Computed values

Formula & Space group & Case & Theory & E$_{vac}$ − E$_{F}$ [eV] \\
\hline
EuCuOSe & P4/nmm & (100) surface, 5.9 Å film & HSE06 & 4.2 \\
YScPd4Sn2 & R-3m & (11-20) surface, 9.3 Å film & r²SCAN & 3.7 \\